First-principles data

Calculations on trigonal SrZrTeO6 [No. 149] with hybrid DFT (HSE06) yield an energy of formation of -2.40 eV per atom. With hybrid DFT (HSE06), we obtain for orthorhombic MgGeN2 [No. 33] (temperature: 300) a lattice thermal conductivity in its best direction at 300 K by the Boltzmann equation in HSE06 of 71.03 W/(m K), a mean lattice thermal conductivity with one isotope of each element at 300 K by the Boltzmann equation in HSE06 of 74.50 W/(m K), a share of the heat-carrying phonons' scattering that is by four-phonon collisions at 300 K by the Boltzmann equation in HSE06 of 1.8 %, a free path beyond which half of the heat is carried at 300 K by the Boltzmann equation in HSE06 of 290.1 nm, a lattice thermal conductivity along a at 300 K by the Boltzmann equation in HSE06 of 65.09 W/(m K) and a lattice thermal conductivity along b at 300 K by the Boltzmann equation in HSE06 of 66.31 W/(m K). With hybrid DFT (HSE06), we obtain for β-cristobalite SiO2 [No. 122] a calculated band gap of 7.59 eV. When SiO2 (amorphous, fused silica) is measured, the band gap is 9.0 eV (298 K). Calculations on SrTiO3 [R3m] with DFT (r2SCAN) yield an energy of formation of -3.45 eV per atom. Measurements on SrTiO3 (Pm-3m) find a formation enthalpy of -1672.4 kJ/mol (298 K). With DFT (r2SCAN), we obtain for cubic CaPd3Se4 [No. 223] a bulk modulus of 88 GPa. With r2SCAN+rVV10, we obtain for the (110) surface of Sn3SbAs2 [I4/mmm] a surface energy of 0.48 J/m². With linear response in r2SCAN, we obtain for hexagonal Ta2V3Ge [No. 194] an electron-phonon coupling λ of 0.97. With r2SCANh, we obtain for LaAuO2 [R-3m] a static permittivity of 12.4. With hybrid DFT (HSE06), we obtain for rhombohedral KScS2 [No. 166] a calculated band gap of 2.79 eV. Calculations on a (0001)-oriented surface of trigonal Cs5TlSc2(BO3)4 [No. 164] with DFT (r2SCAN) (remark: may be polar) yield a surface energy of 0.34 J/m². Calculations on monoclinic Ni17O24 [No. 10] with r2SCAN+U yield a volume of 10.1 Å³ per atom. With DFT (r2SCAN), we obtain for rhombohedral VW6O12 [No. 148] a volume of 12.9 Å³ per atom.